At the r2SCAN level, Na$_{3}$PdRh$_{3}$S$_{8}$ (R$\bar{3}$m) shows a Pd 4d PDOS per atom integrated over occupied states of 8.5, a band center ε_4d − E$_{VBM}$ of occupied Pd states of -3.90 eV, a Rh 4d PDOS per atom integrated over occupied states of 7.8, a band center ε_4d − E$_{VBM}$ of occupied Rh states of -2.41 eV, a S 3p PDOS per atom integrated over occupied states of 4.6 and a band center ε_3p − E$_{VBM}$ of occupied S states of -3.19 eV.
According to r2SCAN, SrLaPt$_{4}$ (F$\bar{4}$3m) has a La 5d PDOS per atom integrated over occupied states of 2.3, an occupied La 5d band center relative to the Fermi level of -3.14 eV, a La 4f PDOS per atom integrated over occupied states of 0.2, an occupied La 4f band center relative to the Fermi level of -2.51 eV, a Pt 5d PDOS per atom integrated over occupied states of 9.0 and an occupied Pt 5d band center relative to the Fermi level of -3.31 eV.
At the r2SCAN level, Pd$_{2}$Pt$_{5}$Al (Pbam) shows a Pd 4d PDOS per atom integrated over occupied states of 9.2, an occupied Pd 4d band center relative to the Fermi level of -3.06 eV, a Pt 5d PDOS per atom integrated over occupied states of 9.0, an occupied Pt 5d band center relative to the Fermi level of -3.27 eV, an Al 3p PDOS per atom integrated over occupied states of 2.1 and an occupied Al 3p band center relative to the Fermi level of -4.65 eV.
According to r2SCAN, TiPdAuGa (F-43m) has a Ga 4s PDOS per atom integrated over occupied states of 1.2, an occupied Ga 4s band center relative to the Fermi level of -7.32 eV, a Ga 4p PDOS per atom integrated over occupied states of 2.6 and an occupied Ga 4p band center relative to the Fermi level of -3.70 eV.
According to r2SCAN+rVV10, RbGaBr$_{4}$ (Pnma) has a Rb 4p PDOS per atom integrated over occupied states of 6.0, a band center ε_4p − E$_{VBM}$ of occupied Rb states of -9.12 eV, a Ga 4s PDOS per atom integrated over occupied states of 0.9, a band center ε_4s − E$_{VBM}$ of occupied Ga states of -6.92 eV, a Ga 4p PDOS per atom integrated over occupied states of 1.6 and a Br 4p PDOS per atom integrated over occupied states of 5.4.
At the r2SCAN level, Rb$_{2}$BaZn$_{3}$F$_{12}$ (R$\bar{3}$m) shows a F 2p PDOS per atom integrated over occupied states of 5.7 and an occupied F 2p band center relative to the Fermi level of -2.15 eV.
According to r2SCAN+rVV10, NaB$_{3}$H$_{8}$ (Pmn2$_{1}$) has a B 2p PDOS per atom integrated over occupied states of 2.6, a band center ε_2p − E$_{VBM}$ of occupied B states of -2.28 eV, a H 1s PDOS per atom integrated over occupied states of 0.9 and a band center ε_1s − E$_{VBM}$ of occupied H states of -3.01 eV.
According to r2SCAN, NbCuSi (P4/nmm) has a Nb 4d PDOS per atom integrated over occupied states of 4.5, an occupied Nb 4d band center relative to the Fermi level of -2.68 eV, a Cu 3d PDOS per atom integrated over occupied states of 9.7, an occupied Cu 3d band center relative to the Fermi level of -4.14 eV, a Si 3p PDOS per atom integrated over occupied states of 3.1 and an occupied Si 3p band center relative to the Fermi level of -4.15 eV.
At the r2SCAN level, ordered Cs$_{0.25}$K$_{0.25}$Na$_{0.5}$Li$_{3}$SiO$_{4}$ (I4/m) shows an O 2p PDOS per atom integrated over occupied states of 5.3 and a band center ε_2p − E$_{VBM}$ of occupied O states of -1.83 eV.
At the r2SCAN level, LaYAl (I4mm) shows a La 5d PDOS per atom integrated over occupied states of 2.3, an occupied La 5d band center relative to the Fermi level of -1.22 eV, a La 4f PDOS per atom integrated over occupied states of 0.1, an occupied La 4f band center relative to the Fermi level of -0.76 eV, an Y 4d PDOS per atom integrated over occupied states of 2.0 and an occupied Y 4d band center relative to the Fermi level of -1.20 eV.
At the r2SCAN level, CrPd$_{4}$Au (C2/m) shows a Cr 3d PDOS per atom integrated over occupied states of 4.8, an occupied Cr 3d band center relative to the Fermi level of -1.66 eV, a Pd 4d PDOS per atom integrated over occupied states of 9.4, an occupied Pd 4d band center relative to the Fermi level of -2.51 eV, an Au 5d PDOS per atom integrated over occupied states of 9.7 and an occupied Au 5d band center relative to the Fermi level of -4.42 eV.
At the r2SCAN level, Y3Ga8 (C2/m) shows an Y 4d PDOS per atom integrated over occupied states of 2.1, an occupied Y 4d band center relative to the Fermi level of -2.36 eV, a Ga 4s PDOS per atom integrated over occupied states of 1.0, an occupied Ga 4s band center relative to the Fermi level of -7.23 eV, a Ga 4p PDOS per atom integrated over occupied states of 2.2 and an occupied Ga 4p band center relative to the Fermi level of -3.48 eV.
At the r2SCAN level, Ca$_{2}$Zn$_{3}$Ga$_{4}$Sn (P$\bar{4}$m2) shows a Sn 5s PDOS per atom integrated over occupied states of 1.3, an occupied Sn 5s band center relative to the Fermi level of -8.23 eV, a Sn 5p PDOS per atom integrated over occupied states of 2.9 and an occupied Sn 5p band center relative to the Fermi level of -4.12 eV.
According to r2SCAN, Zn3In3Ga8 (Immm) has a Zn 3d PDOS per atom integrated over occupied states of 9.9, an occupied Zn 3d band center relative to the Fermi level of -7.88 eV, an In 5s PDOS per atom integrated over occupied states of 1.3, an occupied In 5s band center relative to the Fermi level of -4.32 eV, an In 5p PDOS per atom integrated over occupied states of 1.7 and an occupied In 5p band center relative to the Fermi level of -4.20 eV.
At the r2SCAN+rVV10 level, Cs3Au3Bi2 (R-3m) shows a Bi 6p PDOS per atom integrated over occupied states of 4.1 and a band center ε_6p − E$_{VBM}$ of occupied Bi states of -1.59 eV.
According to r2SCAN+rVV10, C15H14BrCuN3O2 (P-1) has a C 2p PDOS per atom integrated over occupied states of 2.7, a band center ε_2p − E$_{VBM}$ of occupied C states of -5.26 eV, an O 2p PDOS per atom integrated over occupied states of 4.7, a band center ε_2p − E$_{VBM}$ of occupied O states of -3.95 eV, a Br 4p PDOS per atom integrated over occupied states of 5.6 and a band center ε_4p − E$_{VBM}$ of occupied Br states of -1.66 eV.
According to r2SCAN+rVV10, C$_{10}$H$_{15}$ClCuN$_{2}$O$_{2}$S (P$\bar{1}$) has a C 2p PDOS per atom integrated over occupied states of 2.8, a band center ε_2p − E$_{VBM}$ of occupied C states of -5.89 eV, an O 2p PDOS per atom integrated over occupied states of 4.6, a band center ε_2p − E$_{VBM}$ of occupied O states of -4.06 eV, a S 3p PDOS per atom integrated over occupied states of 3.8 and a band center ε_3p − E$_{VBM}$ of occupied S states of -3.89 eV.
At the r2SCAN level, Ca$_{6}$Fe$_{2}$Sn$_{7}$ (C2/m) shows a Fe 3d PDOS per atom integrated over occupied states of 6.7, an occupied Fe 3d band center relative to the Fermi level of -2.77 eV, a Sn 5s PDOS per atom integrated over occupied states of 1.6, an occupied Sn 5s band center relative to the Fermi level of -7.38 eV, a Sn 5p PDOS per atom integrated over occupied states of 3.5 and an occupied Sn 5p band center relative to the Fermi level of -2.22 eV.
According to r2SCAN, ordered In$_{0.75}$Al$_{0.25}$ (P4/mmm) has an In 5s PDOS per atom integrated over occupied states of 1.3, an occupied In 5s band center relative to the Fermi level of -4.63 eV, an In 5p PDOS per atom integrated over occupied states of 1.8, an occupied In 5p band center relative to the Fermi level of -3.81 eV, an Al 3p PDOS per atom integrated over occupied states of 1.8 and an occupied Al 3p band center relative to the Fermi level of -4.05 eV.
At the r2SCAN level, ScIn$_{2}$F$_{5}$ (C2/c) shows a Sc 3d PDOS per atom integrated over occupied states of 1.0, a band center ε_3d − E$_{VBM}$ of occupied Sc states of -5.75 eV, an In 5s PDOS per atom integrated over occupied states of 1.7, a band center ε_5s − E$_{VBM}$ of occupied In states of -2.10 eV, an In 5p PDOS per atom integrated over occupied states of 0.6 and a band center ε_5p − E$_{VBM}$ of occupied In states of -3.84 eV.
At the r2SCAN+U level, W$_{3}$O$_{8}$ (Pbam) shows a W 5d PDOS per atom integrated over occupied states of 3.2, an occupied W 5d band center relative to the Fermi level of -6.15 eV, an O 2p PDOS per atom integrated over occupied states of 4.8 and an occupied O 2p band center relative to the Fermi level of -5.41 eV.
At the r2SCAN+U+rVV10 level, NaCuPuCl$_{6}$ (P$\bar{3}$1c) shows a Cu 3d PDOS per atom integrated over occupied states of 9.8, a band center ε_3d − E$_{VBM}$ of occupied Cu states of -1.25 eV, a Pu 6d PDOS per atom integrated over occupied states of 2.2, a Pu 5f PDOS per atom integrated over occupied states of 4.9, a band center ε_5f − E$_{VBM}$ of occupied Pu states of -1.94 eV and a Cl 3p PDOS per atom integrated over occupied states of 5.4.
At the r2SCAN level, Ti$_{2}$PdPtAl$_{2}$ (P$\bar{6}$m2) shows an Al 3p PDOS per atom integrated over occupied states of 2.5 and an occupied Al 3p band center relative to the Fermi level of -3.34 eV.
According to r2SCAN+rVV10, La$_{3}$RuBi (P6$_{3}$/mmc) has a Bi 6s PDOS per atom integrated over occupied states of 1.7, an occupied Bi 6s band center relative to the Fermi level of -10.95 eV, a Bi 6p PDOS per atom integrated over occupied states of 3.6 and an occupied Bi 6p band center relative to the Fermi level of -2.58 eV.